Calculated properties

Al(CH₃)₂F on the Al-terminated (110) surface of D0₂₃ ZrAl₃ by rev-vdW-DF2 (remark: this method missed its lab check; some starts fell apart, so it may be short-lived) -> adsorption energy, with more negative values meaning stronger binding -1.53 eV, formation energy w.r.t. Al(s) + CH₄(g) + HF(g) + H₂(g) -1.63 eV